Simulation summary

Compound; Space group; Case; Theory; Result
BaBrI; P3m1, no. 156; -; LDA; "c33 12.07 GPa; c44 5.67 GPa"
KBiTe2; R-3m, no. 166; lattice parameters set to TlBiTe2 values; PW91; "c33 41.33 GPa; c44 22.54 GPa; Poisson's ratio (Voigt–Reuss–Hill average) 0.287; longitudinal sound velocity v_l (polycrystalline) 3.016 km s⁻¹; v_t (polycrystal) 1.649 km s⁻¹; Debye temperature from elastic constants 165.5 K"
WSSe; P-3m1, no. 164; -; optB88-vdW; "c33 49.09 GPa; c44 12.96 GPa; Poisson's ratio (Voigt–Reuss–Hill average) 0.228"
CuPt-ordered Ga2PAs; R3m; -; PBE; "c33 145.1 GPa; c44 39.28 GPa; Poisson's ratio (Voigt–Reuss–Hill average) 0.240; empirically estimated Vickers hardness 6.674 GPa; longitudinal sound velocity v_l (polycrystalline) 5.352 km s⁻¹; v_t (polycrystal) 3.132 km s⁻¹"
CaY6Li; P-6m2, no. 187; -; PBE; "c33 60.16 GPa; c44 9.45 GPa"
Mg2TiSiO6; R3; -; r²SCAN+D3(BJ); "c33 317.8 GPa; c44 98.85 GPa; Poisson's ratio (Voigt–Reuss–Hill average) 0.263; longitudinal sound velocity v_l (polycrystalline) 9.422 km s⁻¹; v_t (polycrystal) 5.344 km s⁻¹; Debye temperature from elastic constants 839.4 K"
WTaS4; P-3m1, no. 164; -; PBE+D3(BJ); "c33 69.44 GPa; c44 13.17 GPa"
ordered Al0.5Ga0.5CuO2; P-3m1, no. 164; -; PBEsol; "c33 538.9 GPa; c44 33.44 GPa; Poisson's ratio (Voigt–Reuss–Hill average) 0.321; longitudinal sound velocity v_l (polycrystalline) 6.844 km s⁻¹; v_t (polycrystal) 3.512 km s⁻¹; Debye temperature from elastic constants 535.9 K"